{"formula": "NbTiCSi", "sg": "#123", "xc": "MACE-MPA-0 (machine-learned potential)", "bulk modulus [GPa]": 190}
{"formula": "Cs2OsCl3Br3", "sg": "#42", "xc": "MACE-MPA-0 (machine-learned potential)", "lowest zone-centre optic mode frequency (negative when imaginary) [cm⁻¹]": 27.71}
{"formula": "CaPbTi2O6", "sg": "#123", "case": "at 8 gigapascals", "xc": "CHGNet 0.3.0 (machine-learned potential)", "atomic volume [Å^3/atom]": 11.6}
{"formula": "CdSnGe2O7", "sg": "C2", "case": "-2.4% biaxial strain in the (001) plane, other dimensions held", "xc": "DFT (LDA)", "harmonic average of the effective mass of holes over crystal directions [m0]": 2.463, "E_strain [meV atom⁻¹]": 12.51, "mean in-plane normal stress in the tension-positive convention [GPa]": -6.840}